compound	symmetry	case	theory	remark	result
Ba5Sc2NbO9Br2	P4mm	-	r2SCAN+rVV10	the magnetic order is undecided	largest local moment 0.69 Bohr magnetons; saturation magnetisation μ_0M_s 0.03 T; Fermi-level spin polarization magnitude 81 %; magnetic energy difference ΔE = E_other − EFM (lowest-energy other order) 0.0 meV per magnetic atom
TlMo3Se3	P63/m	-	r2SCAN meta-GGA	-	magnetization M 0.00 μB/atom
Ag2CuVO4	Cc	(10-1) facet	r2SCAN meta-GGA	-	E_surf 0.47 J m⁻²
tetragonal bismuth titanate	-	-	HSE06 with spin-orbit coupling where it matters, at 300 K	-	HSE06 electron DOS mass 0.52 m_e